Simulation summary

DD-PBE0 on HSE06 geometries predicts that Ag_i in GaN (charge +2, spin 1/2, about Cs symmetry, nucleus: Ga with 4 N at 1.88 to 2.03 Å and 1 Ag at 2.53 Å, 4.24 Å from the atom with the most spin, mean of 2 alike) (remark: the isotropic part lacks core polarization) has an A_iso(⁶⁹Ga) of -9.56 MHz and a ⁶⁹Ga anisotropic hyperfine parameter b (A∥ = a + 2b) of 0.65 MHz.